According to r2SCAN meta-GGA, cubic Au4 Gd1 Y3 (space group Im-3m, cubic) has a largest local moment of 7.16 μB, a magnetic polarization J of 0.45 T, an unsigned degree of spin polarisation at E$_{F}$ of 4 % and a min(E$_{non}$-FM) − E$_{FM}$ of 25 meV per magnetic atom.
At the r²SCAN+U level, orthorhombic F7 Tc1 V1 (space group Cmmm, orthorhombic) shows a largest local moment of 1.54 μB, a magnetic polarization J of 0.00 T and a min(E$_{non}$-FM) − E$_{FM}$ of -49 meV per magnetic atom.
According to r2SCAN meta-GGA, monoclinic Fe2 Ni1 O6 V1 (space group Pc, monoclinic) has a largest local moment of 3.71 μB and a min(E$_{non}$-FM) − E$_{FM}$ of -155.6 meV per magnetic atom.
According to r2SCAN meta-GGA, Ni7In2Si8O26 (space group P1) (remark: the magnetic order is undecided) has a largest local moment of 1.67 μB, a magnetic polarization J of 0.16 T and a min(E$_{non}$-FM) − E$_{FM}$ of -1 meV per magnetic atom.
According to r2SCAN meta-GGA, monoclinic Cr5 Na1 Se8 (space group C2/m, monoclinic) has a largest local moment of 3.42 μB, a magnetic polarization J of 0.60 T and an unsigned degree of spin polarisation at E$_{F}$ of 92 %.
At the r2SCAN meta-GGA level, Ba2CoRuO6 (space group C2/m) shows a largest local moment of 2.78 μB and a magnetic polarization J of 0.00 T.
According to r²SCAN+U, orthorhombic Ba6 Cr5 O16 Si1 (space group Imm2, orthorhombic) (remark: the magnetic order is undecided) has a largest local moment of 2.31 μB, a magnetic polarization J of 0.06 T and a min(E$_{non}$-FM) − E$_{FM}$ of -93 meV per magnetic atom.
At the DFT (PBE) level, monoclinic Mn1 S1 Sb1 (space group P2$_{1}$/c, monoclinic) shows a largest local moment of 1.13 μB, a magnetic polarization J of 0.00 T, an unsigned degree of spin polarisation at E$_{F}$ of 0.0 % and a min(E$_{non}$-FM) − E$_{FM}$ of -3 meV per magnetic atom.
According to r2SCAN meta-GGA, trigonal Al1 Be2 Mn3 (space group P-3m1, trigonal) has a largest local moment of 2.97 μB, a magnetic polarization J of 0.00 T, an unsigned degree of spin polarisation at E$_{F}$ of 0.0 % and a min(E$_{non}$-FM) − E$_{FM}$ of -4 meV per magnetic atom.
At the DFT (PBE) level, LiNi2F5 (space group P-1) shows a largest local moment of 1.64 μB, a magnetic polarization J of 0.26 T and a min(E$_{non}$-FM) − E$_{FM}$ of -28 meV per magnetic atom.
According to r²SCAN+rVV10, orthorhombic Co1 K2 Mn2 S4 (space group Ibam, orthorhombic) has a largest local moment of 3.96 μB and a magnetic polarization J of 0.00 T.
Measurements on CrO2 (tetragonal, P42/mnm) find a saturation magnetisation of 0.616 T (powder, acicular recording particles). At the r²SCAN+U level, tetragonal chromium dioxide (CrO$_{2}$) (space group I-42d, tetragonal) shows a largest local moment of 1.65 μB, a magnetic polarization J of 0.46 T, an unsigned degree of spin polarisation at E$_{F}$ of 100 % and a min(E$_{non}$-FM) − E$_{FM}$ of 22 meV per magnetic atom.